DFT results

Calculations on the protolytic ligand substitution of RuCl4(g) with CH3CH(CH3)OH(g) that produces Ru(CH3CH(CH3)O)Cl3(g) and releases HCl(g) with ωB97X-D3(BJ) (remark: a ground state's spin is unsure) yield a d(Ru-Cl) for the reacting bond of reactant 1 of 2.16 Å, a BO_Mayer(Ru–Cl) of the reacting bond in reactant 1 of 1.10 and a Hirshfeld charge q_Ru in reactant 1 of 0.51 e.